Simulation summary

LaAgPd5ThS8 in Pmm2 by PBEsol -> mass density 6.95 g cm⁻³, DOS at the Fermi level 0.35 per eV per atom